Computed values

NiAl(430) surface [Pm-3m], unreconstructed, vicinal to (110), most stable step-edge termination (PBEsol, mid-range chemical potentials), lowest-coordinated atom 8-fold Al, excess of 0.5 Al atoms per period relative to bulk plus terraces
functional: r2SCAN+rVV10 on rescaled PBEsol geometries
remark: not checked against measurements
surface energy (chemical potentials midway between the pure elements' limits): 2.11 J/m²

pristine TiN(100), reaction AlHMe2 → AlMe2* + H* (AlHMe2 = hydridodimethylaluminium), at a gas pressure of 10 Pa, in a 1.16 nm² simulation cell
functional: transition-state theory on r2SCAN+rVV10
remark: this method missed its lab check on sticking probabilities; a structure isn't fully relaxed; the product can fall back, so it assumes a further step that takes 1 s; with estimated vibrations
log10 of the net rate per site in s⁻¹, ignoring competing reactions (150 °C): -17.3
log10 of the net rate per site in s⁻¹, ignoring competing reactions (250 °C): -14.1
log10 of the net rate per site in s⁻¹, ignoring competing reactions (350 °C): -12.0
log10 of the net rate per site in s⁻¹, ignoring competing reactions (450 °C): -10.4

diamond cubic Si [Fd-3m], cobalt in an interstitial position neighboring carbon on a lattice site, charge 0, spin 1/2, about C2v symmetry, nucleus: Si with 4 Si at 2.36 to 2.44 Å, 4.7 Å from the atom with the most spin, mean of 2 alike
functional: DD-PBE0 on HSE06 geometries
net spin on the atom (in its Voronoi cell): -0.001 electrons

bare Ru(0001), C atom (bonded to 3 H and Al, and to Ru of the surface; one of 2 alike) of intact adsorbed AlMe2Cl, coverage 0.99 per nm²
functional: RPBE ΔSCF on r2SCAN+rVV10 geometries
remark: its lab check passed, but had no case like this; at best metastable, as a reacted form is lower
core-level C 1s binding energy (from the Fermi level, calibrated to one measured line): 283.44 eV